reaction Ru(cymene)* → Ru* + cymene* on Ru(10-15), cymene: p-cymene; RPBE//rev-vdW-DF2 (remark: this method puts whole depositions too far uphill); reaction energy (each species adsorbed separately) 0.09 eV
a-InGaZnO (In:Ga:Zn = 1:2:1), Ga atom (bonded to 4 O at 1.83 to 1.88 Å) (the higher in coupling of 2 such), defect-free quenched configuration #4; r2SCAN with semicore states (remark: such values missed their lab check; a learned potential made the glass); quadrupole coupling C_Q of ⁷¹Ga 15.8 MHz
gaseous SiMe(OH), name: hydroxo(methyl)silicon; ωB97M-V//ωB97X-D3(BJ) (remark: not checked against measurements; more diffuse functions might bind the anion more; the ion is at best metastable); adiabatic electron affinity -0.07 eV; anion vertical detachment energy 0.02 eV
orthorhombic Rh2 Si1 [#62], (100) surface plane, outer planes as cut: Si/Si/Rh/Rh at depths of 0.0/0.3/0.7/1.4 Å, axes: 5.5 × 3.9 × 7.4 Å; r2SCAN+rVV10//rev-vdW-DF2 (remark: not checked against measurements); surface energy (at mid-range chemical potentials) 2.5 J/m2
sulfur–cobalt neutral-atom pair in isolation, lowest-energy state found, μ > 0 for Co(δ+) polarity; scalar-relativistic r2SCAN; dipole moment (0.2 Å apart) 0.78 D; dipole moment (0.25 Å apart) -4.86 D; dipole moment (0.3 Å apart) -5.23 D; dipole moment (0.35 Å apart) -2.85 D; dipole moment (0.4 Å apart) 1.20 D; dipole moment (0.45 Å apart) 1.36 D
reaction Ir(acac)3* → Ir(CH3C(O)CC(CH3)O)(acac)2* + H* on Ir(111) precovered with 15.5 Si per nm², 1.61 nm² cell, acac: acetylacetonate; rev-vdW-DF2 (remark: this method missed its lab check on clean surfaces' barriers); activation barrier from the adsorbed reactant 0.62 eV; energy of the transition state relative to the gas-phase reactant -0.08 eV
Ta(CH₃)₃Cl₂* dissociation to Ta(CH₃)₂Cl₂* + CH₃* on Al₃Ta(110)-Al; harmonic transition-state theory on rev-vdW-DF2 (remark: this method missed its lab check on barriers; DFT didn't follow the whole path); log10 of the backward rate constant in s⁻¹ (300 °C, per site at unit coverages) -7.1; log10 of the reaction probability per collision from the gas (300 °C) -4.6
β-Si3N4 [P63/m], Ti on Si's site next to interstitial H, charge 0, spin 1/2, about Cs symmetry, nucleus: Si with 4 N at 1.67 to 1.78 Å, 2.81 Å from the atom with the most spin; HSE06 (remark: the isotropic part lacks core polarization); principal ²⁹Si hyperfine value (smallest in size) -35.3 MHz; principal ²⁹Si hyperfine value (middle in size) -36.1 MHz; principal ²⁹Si hyperfine value (largest in size) -39.1 MHz
non-crystalline InGaZnO₄, O atom (bonded to 2 Ga and 1 Zn; 2.87 Å from the defect) at an O vacancy holding one H (charge -1; as H on metal; the missing O was bonded to 1 In, 1 Ga and 2 Zn; nearest metals Ga at 2.0 Å, In at 2.1 Å, Zn at 2.3 Å, Zn at 2.4 Å and In at 3.6 Å); r2SCAN (remark: not checked against measurements; a learned potential made the glass; it may ionize in a larger cell; metals trap two of the electrons, and in HSE06 such forms are almost never as stable as charge +1; without the cell's charged background, about 0.2 eV higher per unit of positive charge; with the core hole its sign may differ); initial-state O 1s binding-energy shift (relative to its element's mean in the defect-free film) -0.02 eV; initial-state O 1s binding-energy shift (relative to the same atom without the defect) -0.22 eV
tungsten adatom on molybdenum (100); r2SCAN+rVV10 (remark: this method missed its lab check on metal adatoms; the slab's magnetism may be an artefact); adsorption energy from the free atom (negative if bound) -7.366 eV
bixbyite In2O3 [Ia-3], Bi on In's site, on the In site with 6 O neighbours at a mean 2.19 Å, net spin 0 μB at charge +2 and 1 μB at charge +1, in a metastable form at charge +2; r2SCAN (remark: such energies were too low in their lab check); vertical photoionization energy (electron release from charge +1) 1.54 eV
silicon-doped tetragonal-phase ZrO₂ (P42/nmc), doping level 6.25% of cation sites, epitaxially strained to the (111) plane of the polar phase at 0% biaxial strain, in its own lowest-energy orientation, single Zr₃₀Si₂O₆₄ SQS; r2SCAN+rVV10 (remark: not checked against measurements); shortest edge of the pseudocubic cell 5.065 Å; middle edge of the pseudocubic cell 5.070 Å; longest edge of the pseudocubic cell 5.245 Å